* MoHfCN in #156: PET-OMat-S (machine-learned potential) mean atomic volume 11.0 Å³/atom
* NbV3Li3O8 in #12, (001)-plane biaxial strain: -3%: PET-OMat-S (machine-learned potential) mean atomic volume 10.2 Å³/atom
* TiNbVN3 in P3m1: PBE mean atomic volume 9.8 Å³/atom
* ScGa2InN4 in #111: PBE mean atomic volume 13.4 Å³/atom